According to TM, a neutral Vac(Zn) center (11-fold site) in SrAu₄Zn₆ in P6̄m2, no. 187 (relative to the pure elements, supercell of 33 atoms) (remark: doubtful: it includes the strain energy of another functional's geometry) has an E_f of 1.17 eV.
According to r2SCAN+rVV10, a neutral Al(Nb) center in NbNiCuAl in F4̄3m, no. 216 (relative to the pure elements, supercell of 32 atoms) has an E_f of -0.74 eV.
At the r2SCAN level, a neutral Vac(Ge) center (site 1 of 9) in ordered Ge₀.₅₆₂₅Si₀.₄₃₇₅ in R3m, no. 160 (germanium-rich, 48 atoms/cell) (remark: doubtful) shows an E_f of 2.74 eV.
At the HSE06 level, a neutral Ni-on-Cu antisite in Ni3CuAl4 in Pmmm (32-atom cell, from the pure elements) (remark: doubtful: it includes the strain energy of another functional's geometry) shows an E_f of -0.98 eV.
According to r2SCAN, a neutral Na(Ag) center in NaAgF₂ in P6₃/mmc, no. 194 (relative to the pure elements, supercell of 32 atoms) (remark: doubtful: it includes the strain energy of another functional's geometry) has an E_f of -3.36 eV.
At the PBEsol level, a neutral Vac(H) center in KH in Fm3̄m, no. 225 (potassium-rich, 32 atoms/cell) shows an E_f of 0.58 eV.
At the HSE06 level, a neutral La(Rh) center in LaRhAl₅ in P4/mmm, no. 123 (relative to the pure elements, supercell of 28 atoms) (remark: doubtful: it includes the strain energy of another functional's geometry) shows an E_f of 4.50 eV.
At the LDA level, a neutral Vac(Te) center (site 3 of 4) in ordered Sb₂S₀.₅Se₀.₅Te₂ in R3m, no. 160 (relative to the pure elements, supercell of 40 atoms) shows an E_f of 1.72 eV.
At the r2SCAN+D3(BJ) level, a neutral Vac(Mo) center (next to 6 Se) in ordered W₀.₂₅Mo₀.₇₅Se₁.₇₅Te₀.₂₅ in Pm, no. 6 (relative to the pure elements, supercell of 24 atoms) shows an E_f of 5.17 eV.
According to r2SCAN, a neutral P(As) center (site 1 of 4) in In₂GaPAs₂ in Pm, no. 6 (relative to the pure elements, supercell of 24 atoms) has an E_f of -0.03 eV.
According to HSE06, a neutral Vac(As) center in NaBeAs in P6₃/mmc, no. 194 (relative to the pure elements, supercell of 54 atoms) (remark: doubtful: it includes the strain energy of another functional's geometry) has an E_f of 5.10 eV.
At the PBEsol level, a neutral Al vacancy (site 3 of 4) in Mo2CuAl9 in P312 (36-atom cell, from the pure elements) shows an E_f of 2.02 eV.
At the MACE-MPA-0+D3(BJ) (machine-learned potential) level, a neutral Vac(Co) center (site 3 of 4) in ordered CoGe₀.₅Si₀.₅ in R3, no. 146 (relative to the pure elements, supercell of 32 atoms) shows an E_f of 1.49 eV.
According to WC, a neutral Oᵢ center in Mg₇In₂ in P3̄1m, no. 162 (indium-rich, 27 atoms/cell) (remark: doubtful: it includes the strain energy of another functional's geometry) has an E_f of -4.64 eV.
At the MACE-MPA-0 (machine-learned potential) level, a neutral Pd(Y) center in Y₂PdGa in Fm3̄m, no. 225 (relative to the pure elements, supercell of 32 atoms) shows an E_f of 0.67 eV.
According to PET-OMat-S (machine-learned potential), a neutral Cu(Au) center in GdAuCu₄ in F4̄3m, no. 216 (relative to the pure elements, supercell of 24 atoms) has an E_f of 1.01 eV.
At the HSE06 level, a neutral Pd(Ag) center in PdAgCu₄Sn₂ in Pm, no. 6 (relative to the pure elements, supercell of 32 atoms) (remark: doubtful: it includes the strain energy of another functional's geometry) shows an E_f of -1.15 eV.
According to r2SCAN, a neutral Vac(Ti) center (11-fold site) in Ti₅GaSi₂ in I4/mcm, no. 140 (relative to the pure elements, supercell of 32 atoms) has an E_f of 2.88 eV.
According to PET-OMAD-S (machine-learned potential), a neutral Ag-on-Al antisite in YAuAgAl in F-43m (32-atom cell, from the pure elements) has an E_f of 0.52 eV.
According to WC, a neutral Vac(Ba) center (9-fold site) in Ba₃LaFe₂O₉ in P3̄m1, no. 164 (relative to the pure elements, supercell of 30 atoms) (remark: doubtful: it includes the strain energy of another functional's geometry) has an E_f of 7.78 eV.
At the HSE06+D3(BJ) level, a neutral Hf-on-Zr antisite in Hf2ZrS4Te2 in P3m1 (36-atom cell, from the pure elements) (remark: doubtful: it includes the strain energy of another functional's geometry) shows an E_f of 0.09 eV.
According to HSE06, a neutral Vac(Ga) center (next to 3 As, 2 Ga and 1 Sb) in ordered GaAs₀.₅Sb₀.₅ in P2₁, no. 4 (relative to the pure elements, supercell of 32 atoms) (remark: doubtful: it includes the strain energy of another functional's geometry) has an E_f of 0.35 eV.
According to HSE06, a neutral Pd(Si) center (next to 1 Ir, 4 Ni and 4 Pd) in IrPdNi₂Si₂ in P4mm, no. 99 (relative to the pure elements, supercell of 24 atoms) (remark: doubtful: it includes the strain energy of another functional's geometry) has an E_f of 4.44 eV.
At the PET-OMat-S (machine-learned potential) level, a neutral Ni(In) center in Y₃NiIn₃Si₂ in P31m, no. 157 (relative to the pure elements, supercell of 27 atoms) shows an E_f of 0.04 eV.
According to r2SCAN+SOC, a neutral Te interstitial in Sc7As2Te2 in Imm2 (33-atom cell, from the pure elements) (remark: doubtful: it includes the strain energy of another functional's geometry) has an E_f of -0.09 eV.
At the HSE06 level, a neutral Vac(As) center in ordered InP₀.₂₅As₀.₂₅Sb₀.₅ in I4̄2m, no. 121 (relative to the pure elements, supercell of 32 atoms) (remark: doubtful: it includes the strain energy of another functional's geometry) shows an E_f of 2.97 eV.
At the PET-OMat-S (machine-learned potential) level, a neutral Vac(Pd) center in MgHf₃Pd₄ in P4/mmm, no. 123 (relative to the pure elements, supercell of 32 atoms) shows an E_f of 2.19 eV.
According to PBEsol, a neutral Oᵢ center in Ti₅Co₃ in P6₃/mcm, no. 193 (titanium-rich, 32 atoms/cell) has an E_f of -5.86 eV.
According to r2SCAN+SOC, a neutral Vac(Pt) center in CaPtP in P3̄m1, no. 164 (relative to the pure elements, supercell of 54 atoms) (remark: doubtful: it includes the strain energy of another functional's geometry) has an E_f of 1.85 eV.
At the PBEsol level, a neutral Tl vacancy (site 1 of 2) in FrTl3I4 in Cmmm (32-atom cell, from the pure elements) shows an E_f of 1.85 eV.
At the PBEsol level, a neutral Vac(O) center (site 5 of 7) in Cd₂P₂O₇ in P1̄, no. 2 (relative to the pure elements, supercell of 44 atoms) shows an E_f of 4.24 eV.
At the PET-OMat-S (machine-learned potential) level, a neutral Al(Ti) center in Ti₂Al₅ in P1̄, no. 2 (aluminum-rich, 28 atoms/cell) shows an E_f of -0.47 eV.